Simulation summary

At the r²SCAN level, substitutional antimony on the cobalt site (Sb_Co) in B20 cobalt monosilicide (x_Sb = 6.25%) shows a calculated energy gap between occupied and unoccupied states of 0.000 eV.

At the r²SCAN level, the (010) surface of Y2ScZr3N6 (C2/m) (4.9 Å film) shows a vacuum work function of 2.6 eV.

At the PBEsol+DMFT level, TiGaO3 (R3c) shows a largest long-lived d-shell local moment in the paramagnetic state of 0.958 μ_B and an instantaneous d-shell moment (maximum over sites) of 1.313 μ_B.

According to AM05, Pt substituting for Ti in ramsdellite TiO2 (Pnma) (1 in 8) (remark: doubtful: it includes the strain energy of another functional's geometry) has a substitution energy E_sub of 7.8 eV.

At the HISS level, orthorhombic ordered CoGa₀.₂₅Al₀.₇₅ (Pmmm) shows a DOS within ~0.4 eV of E_F of 0.232 states/eV per atom.

At the MS-B86bl level, MgZn2CdO4 (Pmmm) (remark: doubtful: the cell and its end members may not have kept one structure) shows a formation energy referenced to the Pmmm phases of MgCd₃O₄ and MgZn₃O₄ of 35.08 meV per atom.

At the PBEsol level, triclinic CaSbO₄ (P1̄) shows a softest optical mode frequency at q = 0 (negative if unstable) of 118.8 cm-1.

According to WC, a neutral selenium-on-tellurium antisite (Se_Te) (site 2 of 3) in trigonal Cd₆S₂SeTe₃ (P3m1) (36 atoms per supercell, pure elements as reference) (remark: doubtful: it includes the strain energy of another functional's geometry) has a ΔE_f of -0.4 eV.

According to PBEsol, the trigonal TaNb₂VN₄(112̄0) surface (P3m1) (5.8 Å thick) has a vacuum work function of 4.1 eV.

At the PBEsol level, a neutral Zn-on-P antisite in SrCaZnPAs (Cmc21) (30-atom cell, from the pure elements) shows a ΔE_f of 3.3 eV.

In experiments on bulk Ta (Im-3m), the band gap is 0 eV (a metal, no gap). At the HSE06 level, the (001) surface of Ta (Im-3m) (8.2 Å film) shows a calculated E_g of 0.0 eV.

At the PBEsol level, CuAl2-type iron distannide (remark: not the ground state) shows an E_form of -0.1 eV per atom.

According to r²SCAN, the hexagonal CsCoF₃(112̄0) surface (P6₃/mmc) (6.2 Å thick) has a specific surface energy of 0.2 J/m².

According to PBEsol, a neutral missing phosphorus atom (v_P) in tetragonal BPSe₄ (I4̄) (30 atoms per supercell, pure elements as reference) has a ΔE_f of 2.4 eV.

At the r²SCAN level, the tetragonal Fe₅Co₄(110) surface (I4/mmm) (17.8 Å thick) shows a specific surface energy of 2.6 J/m².

According to r²SCAN+rVV10, hexagonal Nb₂V₃Al (P6₃/mmc) has a V/N of 15 A^3/atom.

According to LDA, tetragonal Sc₁₂ZrIn₃ (P4/mmm) has a DOS within ~0.4 eV of E_F of 1.425 states/eV per atom.

At the HSE06 level, the (100) surface of PtNi2Cu5 (I4/mmm) (9.0 Å film) (remark: doubtful: it includes the strain energy of another functional's geometry) shows a specific surface energy of 1.7 J/m².

According to HSE06, the tetragonal ScAg₈(110) surface (I4/mmm) (18.3 Å thick) has a calculated E_g of 0.0 eV.

According to LDA, the (110) surface of TaPd2Cu (P4/mmm) (8.0 Å film) (remark: doubtful) has a DOS within ~0.2 eV of E_F of 0.757 states/eV per atom.

At the PBEsol level, substitutional bromine on the tellurium site (Br_Te) (site 2 of 2) in orthorhombic CaIn₂Te₄ (Cccm) (sublattice concentration 1/16) shows a substitution energy E_sub of -0.5 eV.

At the r²SCAN level, substitutional indium on the antimony site (In_Sb) in hexagonal Sc₃Hf₂Sb₃ (P6₃/mcm) (sublattice concentration 1/12) shows a DOS within ~0.4 eV of E_F of 0.634 states/eV per atom.

According to r²SCAN+SOC, rhombohedral Y₄Zn₃In (R3̄m) has a DOS within ~0.4 eV of E_F of 0.694 states/eV per atom.

At the r²SCAN+SOC level, the (100) surface of SrPdSb (I41md) (9.0 Å film) shows a calculated E_g of 0.0 eV.

At the r²SCAN+rVV10 level, rhombohedral SrAl (R3̄m) shows a DOS within ~0.2 eV of E_F of 0.516 states/eV per atom and a Fermi-surface average of v_F of 3.384 10⁵ m/s.

According to PBEsol, orthorhombic Sc₂Co₄MgZn (Amm2) has an E_form of -0.1 eV per atom.

According to MACE-MPA-0 (machine-learned potential), the orthorhombic tin(II) oxide(010) surface (P2₁2₁2₁) (13.6 Å thick) has a specific surface energy of 0.5 J/m².

According to PBEsol, orthorhombic Ti₂Co₃Al (Cmmm) has a magnetic moment of 0.3 μ_B/atom.

At the r²SCAN50 level, substitutional tellurium on the sulfur site (Te_S) (site 1 of 4) in triclinic RbSbS₂ (P1̄) (sublattice concentration 1/16) shows a calculated largest E_g near the Fermi energy of 4.521 eV and a calculated energy gap between occupied and unoccupied states of 4.521 eV.

At the r²SCAN level, a neutral missing tellurium atom (v_Te) in tetragonal uranium oxide telluride (P4/nmm) (24 atoms/cell) (remark: doubtful) shows a DOS spin polarization near E_F of 98.07 %.

According to HSEsol, the (100) surface of Ag2GeSTe2 (Cmc21) (19.5 Å film) has a calculated minimum vertical band gap of 0.974 eV.

At the PBEsol level, the cubic protactinium(IV) oxide(111) surface (Fm3̄m) (12.5 Å thick) shows a calculated E_g of 0.0 eV.